Computed values

Within ωB97X-D3(BJ), gaseous WF5(NEt2)⁻ (doublet, anion of: (diethylamido)pentafluorotungsten) is found to have a max. bond angle F-W-N of 180 deg.
Within ωB97X-D3(BJ), gaseous WF5(NEtMe)⁺ (doublet, cation of: (ethylmethylamido)pentafluorotungsten) (remark: the ion is at best metastable) is found to have a max. bond angle F-W-N of 179 deg.